{"formula": "Ba₂AgF₇", "sg": "#12", "xc": "r2SCAN+rVV10", "calculated VBM–CBM gap [eV]": 1.19}
{"formula": "ThAu2Ge2", "sg": "I4/mmm", "xc": "PBE", "density [g/cm3]": 12.29, "ΔE vs. competing phases [meV/atom]": 38, "cohesive energy [eV per atom]": 4.42, "Fermi-level density of states [per eV per atom]": 0.43}
{"formula": "cadmium phosphorus triselenide (Cd₂P₂Se₆)", "sg": "#148", "xc": "r2SCAN+rVV10", "mean atomic volume [Å^3/atom]": 24.8}
{"formula": "Ti2IrB2", "sg": "Cmmm", "case": "wavelength: 633, thickness: 10", "xc": "r2SCAN, from the optical spectrum", "intraband plasma energy ħω_p [eV]": 5.13}